Sc5As4Se [R3m]; r2SCAN meta-GGA; crystal density 4.84 g cm⁻³; decomposition energy (negative if stable) 33 meV atom⁻¹; cohesive energy per atom 5.07 eV atom⁻¹; density of states at the Fermi energy 0.28 per eV per atom
SrCa₆Ir [C2/c]; r2SCAN meta-GGA; atomic volume 40.6 Å3/atom